First-principles data

Formula  Symmetry  Theory  Result
SrMg3Au  P21/m  r²SCAN  energy of formation -0.35 eV per atom
Ba3Au2Ga4  C2/m  r²SCAN  interband ε2 (3 eV) 6.6; interband ε2 (5 eV) 6.5